Simulation summary

## ScNbO₄ (C2/m, #12)
r²SCAN results
principal component of the electric field gradient at the scandium site: -0.88 ×10²¹ V/m²
η of the EFG at Sc: 0.92
absolute value of the nuclear quadrupole coupling constant of scandium: 4.69 MHz
highest pure quadrupole resonance frequency of scandium: 0.913 MHz
principal component of the electric field gradient at the niobium site: 1.90 ×10²¹ V/m²
η of the EFG at Nb: 0.86

## cubic ZrV₂O₇ (Pa3̄, #205)
r²SCAN results
principal component of the electric field gradient at the zirconium site: 0.41 ×10²¹ V/m²
η of the EFG at Zr: 0.00
absolute value of the nuclear quadrupole coupling constant of zirconium: 1.74 MHz
highest pure quadrupole resonance frequency of zirconium: 0.523 MHz
principal component of the electric field gradient at the vanadium site: 2.34 ×10²¹ V/m²
η of the EFG at V: 0.00